Simulation summary

## Co (space group Fm-3m)
DFT (LDA) results
magnetization M: 1.5 μB/atom
measured: saturation moment per atom 1.7 μB (fcc, approximate value)